[HSE06 on r²SCAN+rVV10 geometries] isolated slab with 8 metal-atom layers built from bulk P21/c ZrO2 in the (011) orientation, O adatoms bound as peroxide, 1 per 38 Å² on each surface (remark: this method missed its lab check; the k-mesh can miss a band edge): IP (bulk VBM, average of both sides) = 7.96 eV
[one-shot HSE06 on r²SCAN+rVV10 orbitals and geometries] free-standing HfO2 slab (parent phase: polar orthorhombic Pca21, orientation: (011), cation layers: 8), ε_biaxial = +1.5%, 1 OH⁻(ads) on P+ and 1 H⁺(ads) on P− per cell of area 38 Å², polar axis ∥ [001] (remark: this method missed its lab check; sensitive to the arrangement of H; the k-mesh can miss a band edge): bulk-referenced ionization potential of the positively polarized surface = 8.30 eV, ionisation potential from the bulk valence band maximum at the negatively polarised face = 6.73 eV